Computed values

We ran r²SCAN+rVV10 on Sc3AsSe6 (P1, No. 1) and found that its net spin moment is 0.00 Bohr magnetons per atom.

When Mo3Mn3C (Fd-3m, No. 227) is calculated with GGA-PBEsol, the net spin moment is 0.12 Bohr magnetons per atom.

We ran r²SCAN on Zr3O (P6_322, No. 182) and found that its net spin moment is 0.00 Bohr magnetons per atom.

When CuRhTiO4 (P4_122, No. 91) is calculated with r²SCAN+U, the net spin moment is 0.00 Bohr magnetons per atom.

We ran r²SCAN+rVV10 on anti-Th3P4-type La4Sb3 and found that its net spin moment is 0.00 Bohr magnetons per atom.

We ran r²SCAN on LiSi3BO8 (P-1, No. 2) and found that its net spin moment is 0.00 Bohr magnetons per atom.

We ran r²SCAN+rVV10 on Mn5AgAs2 (Pmmn, No. 59) and found that its net spin moment is 0.12 Bohr magnetons per atom.

We ran GGA-PBEsol on ScFe2GeC (Cmcm, No. 63) (remark: the magnetic order is undecided) and found that its net spin moment is 0.00 Bohr magnetons per atom.

When Zr3Cu5 (C2/c, No. 15) is calculated with r²SCAN (remark: the magnetic order is undecided), the net spin moment is 0.00 Bohr magnetons per atom.

When Mg4SnO5 (I4, No. 79) is calculated with r²SCAN+rVV10, the net spin moment is 0.00 Bohr magnetons per atom.

When La2Fe3Sn5 (P2, No. 3) is calculated with r²SCAN (remark: the magnetic order is undecided), the net spin moment is 0.80 Bohr magnetons per atom.

We ran HSE06+D3 on arsenic trioxide (Pnn2, No. 34) and found that its net spin moment is 0.00 Bohr magnetons per atom.

We ran r²SCAN on Ti6MnGe (P-6m2, No. 187) and found that its net spin moment is 0.00 Bohr magnetons per atom.

When MgVSe2 (R-3m) is calculated with r²SCAN, the net spin moment is 0.00 Bohr magnetons per atom.

When Rh2CCl2 (P-3m1) is calculated with r²SCAN (remark: the magnetic order is undecided), the net spin moment is 0.21 Bohr magnetons per atom.

We ran r²SCAN on Ba2Mn2NiZn4Ge3As2 (I4/mmm, No. 139) and found that its net spin moment is 0.00 Bohr magnetons per atom.

When Ba3Zn3Bi4 (Cm, No. 8) is calculated with r²SCAN, the net spin moment is 0.00 Bohr magnetons per atom.

We ran r²SCAN on Ta2Ge (I4/mcm, No. 140) and found that its net spin moment is 0.00 Bohr magnetons per atom.

When HfFe3Ag2As4 (Pm, No. 6) is calculated with r²SCAN+rVV10, the net spin moment is 0.00 Bohr magnetons per atom.

When YIn3O6 (P6/mmm) is calculated with r²SCAN, the net spin moment is 0.00 Bohr magnetons per atom.

When Er2Mn3Ru4B6 (R-3m) is calculated with r²SCAN (remark: 4f moments left out), the net spin moment is 0.00 Bohr magnetons per atom.

We ran r²SCAN+U on CoPtGa2O6 (R3, No. 146) and found that its net spin moment is 0.00 Bohr magnetons per atom.

When Sn3VO5 (Pmmn) is calculated with r²SCAN+U+rVV10 (remark: the magnetic order is undecided), the net spin moment is 0.00 Bohr magnetons per atom.

When Cr4Sb2P3 (Pm, No. 6) is calculated with r²SCAN+rVV10, the net spin moment is 0.25 Bohr magnetons per atom.

When stannite Ag2CdGeSe4 (I-42m) is calculated with r²SCAN+rVV10, the net spin moment is 0.00 Bohr magnetons per atom.

We ran r²SCAN on Sc3Al5O12 (Ia-3d, No. 230) and found that its net spin moment is 0.00 Bohr magnetons per atom.

When LaInGa2O6 (C2/c, No. 15) is calculated with r²SCAN+rVV10, the net spin moment is 0.00 Bohr magnetons per atom.

When LaCuSiTe4 (Cc, No. 9) is calculated with r²SCAN+rVV10, the net spin moment is 0.00 Bohr magnetons per atom.

When Ca2Nd2Sb2O (I4/mmm, No. 139) is calculated with r²SCAN (remark: 4f moments left out), the net spin moment is 0.00 Bohr magnetons per atom.

When Li4C3 (C2/m) is calculated with r²SCAN, the net spin moment is 0.00 Bohr magnetons per atom.

When Y3VAl12C12 (P-3m1, No. 164) is calculated with r²SCAN, the net spin moment is 0.00 Bohr magnetons per atom.

When Y2PtGe (P2_1/m, No. 11) is calculated with r²SCAN, the net spin moment is 0.00 Bohr magnetons per atom.